Ba2MgBi2 (space group Cmc21) by r2SCAN+rVV10 → calculated aV (lowest direct gap) -2.38 eV, bulk modulus −V(∂P/∂V) 28.7 GPa
orthorhombic lanthanum dititanate (La₂Ti₂O₇) (space group Cmc2₁) by r²SCAN → calculated aV (lowest direct gap) 3.41 eV, bulk modulus −V(∂P/∂V) 132 GPa
3c-Fe₇Se₈ by r²SCAN → calculated aV (lowest direct gap) 2.26 eV, fractional change in magnetic moment per fractional change in volume 0.35, bulk modulus −V(∂P/∂V) 66.7 GPa
hexagonal Ba₂Ag₂SbP (space group P6̄m2) by r2SCAN+rVV10 → calculated aV (lowest direct gap) -3.23 eV, bulk modulus −V(∂P/∂V) 49.1 GPa
C3H5NO2SZn (space group P212121) by r2SCAN+rVV10 → calculated aV (lowest direct gap) -0.81 eV, bulk modulus −V(∂P/∂V) 24.1 GPa
monoclinic Ba₂GeTe₂Se₂ (space group P2₁/m) by r2SCAN+rVV10 → calculated aV (lowest direct gap) 1.51 eV, bulk modulus −V(∂P/∂V) 29.8 GPa
rhombohedral Sr₆P₃N (space group R3̄) by r2SCAN+rVV10 → calculated aV (lowest direct gap) 1.64 eV, bulk modulus −V(∂P/∂V) 31.5 GPa
triclinic CaBi₆O₄(PO₄)₄ (space group P1̄) by r²SCAN → calculated aV (lowest direct gap) -2.85 eV, bulk modulus −V(∂P/∂V) 68.9 GPa
monoclinic La₂SiO₄(CN₂) (space group P2₁/c) by r²SCAN → calculated aV (lowest direct gap) -3.59 eV, bulk modulus −V(∂P/∂V) 93.0 GPa
orthorhombic Cu₃O₂(PO₄) (space group Cmc2₁) by r²SCAN → calculated aV (lowest direct gap) 0.41 eV, fractional change in magnetic moment per fractional change in volume -0.15, bulk modulus −V(∂P/∂V) 45.1 GPa
tetragonal BaZn₂Sn₂O₇ (space group I4/mmm) by r²SCAN → calculated aV (lowest direct gap) -10.6 eV, bulk modulus −V(∂P/∂V) 162 GPa
Ag2Rh2TiS6 (space group C2/m) by r²SCAN → calculated aV (lowest direct gap) 1.83 eV, bulk modulus −V(∂P/∂V) 44.6 GPa
hexagonal AgRhO₂ (space group P6₃/mmc) by r²SCAN → calculated aV (lowest direct gap) -0.77 eV, bulk modulus −V(∂P/∂V) 160 GPa
triclinic AgCu(SeO₄)₂ (space group P1̄) by r²SCAN → calculated aV (lowest direct gap) 2.65 eV, fractional change in magnetic moment per fractional change in volume 0.04, bulk modulus −V(∂P/∂V) 39.0 GPa
hexagonal W₂MoS₆ (space group P6̄m2) by r2SCAN+rVV10 → calculated aV (lowest direct gap) -1.00 eV, bulk modulus −V(∂P/∂V) 36.5 GPa
monoclinic SrTi(PO₄)₂ (space group C2/m) by r²SCAN → calculated aV (lowest direct gap) -1.72 eV, bulk modulus −V(∂P/∂V) 66.0 GPa
orthorhombic CuBSeS (space group I2₁2₁2₁) by r²SCAN → calculated aV (lowest direct gap) 1.47 eV, bulk modulus −V(∂P/∂V) 109 GPa
rhombohedral CuPO₃ (space group R3̄) by r²SCAN → calculated aV (lowest direct gap) 2.40 eV, bulk modulus −V(∂P/∂V) 17.0 GPa
hexagonal SrAgP (space group P6₃/mmc) by r²SCAN → calculated aV (lowest direct gap) -3.69 eV, bulk modulus −V(∂P/∂V) 58.9 GPa
orthorhombic yttrium oxyborate (Y₃BO₆) (space group Cmc2₁) by r²SCAN → calculated aV (lowest direct gap) 1.01 eV, bulk modulus −V(∂P/∂V) 146 GPa
CdCON2H4Cl2 (space group P-1) by r2SCAN+rVV10 → calculated aV (lowest direct gap) -0.87 eV, bulk modulus −V(∂P/∂V) 16.1 GPa
orthorhombic ZrSnS₃ (space group Pnma) by r2SCAN+rVV10 → calculated aV (lowest direct gap) 3.18 eV, bulk modulus −V(∂P/∂V) 30.3 GPa
rhombohedral Pt₃TeS₈ (space group R3̄m) by r2SCAN+rVV10 → calculated aV (lowest direct gap) 0.39 eV, bulk modulus −V(∂P/∂V) 29.2 GPa
orthorhombic CaMo₂O₄ (space group Pmmn) by r2SCAN+U → calculated aV (lowest direct gap) 1.09 eV, fractional change in magnetic moment per fractional change in volume 0.54, bulk modulus −V(∂P/∂V) 109 GPa
KFe(SO4)2 (space group C2/m) by r2SCAN+U → calculated aV (lowest direct gap) -1.03 eV, fractional change in magnetic moment per fractional change in volume 0.00, bulk modulus −V(∂P/∂V) 31.1 GPa
orthorhombic Ag₂SnSiTe₄ (space group Fmm2) by r2SCAN+rVV10 → calculated aV (lowest direct gap) -1.06 eV, bulk modulus −V(∂P/∂V) 34.5 GPa
tetragonal NiSb₂O₄ (space group P4₂/mbc) by r2SCAN+U → calculated aV (lowest direct gap) 3.83 eV, fractional change in magnetic moment per fractional change in volume -0.01, bulk modulus −V(∂P/∂V) 64.4 GPa
monoclinic lithium indium molybdate (LiInMo₂O₈) (space group C2/c) by r²SCAN → calculated aV (lowest direct gap) -0.75 eV, bulk modulus −V(∂P/∂V) 121 GPa
tetragonal CuAlGeSe₄ (space group I4̄) by r²SCAN → calculated aV (lowest direct gap) -2.84 eV, bulk modulus −V(∂P/∂V) 45.3 GPa
CaLaCrWO6 (space group Pc) by r2SCAN+U → calculated aV (lowest direct gap) 1.02 eV, fractional change in magnetic moment per fractional change in volume 0.34, bulk modulus −V(∂P/∂V) 187 GPa
CaSnS3 (space group R-3) by r²SCAN → calculated aV (lowest direct gap) -1.53 eV, bulk modulus −V(∂P/∂V) 62.5 GPa
TbTaO4 (space group P2/c) by r²SCAN (remark: 4f levels left out) → calculated aV (lowest direct gap) -1.82 eV, bulk modulus −V(∂P/∂V) 161 GPa